{"formula": "trigonal ZrTi2S6", "sg": "#164", "xc": "LDA", "remark": "without LO-TO splitting", "top zone-centre optical mode [cm^-1]": 376}
{"formula": "tetragonal Co4Li3O4F3", "sg": "#139", "case": "+2% biaxial strain parallel to (001), zero out-of-plane strain", "xc": "PBE", "magnetization M [μ_B/atom]": 0.85}
{"formula": "MgSe", "sg": "P63mc", "xc": "r²SCAN+D4", "remark": "without LO-TO splitting", "top zone-centre optical mode [cm^-1]": 341}
{"formula": "Ni2CuSn", "sg": "F-43m", "case": "at 1.5 GPa", "xc": "r²SCAN+rVV10", "theoretical band-gap energy [eV]": 0.00}
{"formula": "orthorhombic Ni3Cs2P2I2", "sg": "#42", "case": "biaxially strained by +1% in the (100) plane", "xc": "LDA", "theoretical band-gap energy [eV]": 1.12}
{"formula": "orthorhombic Zr2SrPbO6", "sg": "#38", "xc": "r²SCAN", "theoretical direct gap E_g,dir [eV]": 4.176}
{"formula": "ZrGe2N4", "sg": "R3m", "xc": "PBEsol", "theoretical direct gap E_g,dir [eV]": 0.972}
{"formula": "orthorhombic AlMo2W", "sg": "#40", "case": "under uniaxial strain of -1.2% in the [001] direction", "xc": "PBEsol", "volume per atom [Å³ per atom]": 14.9}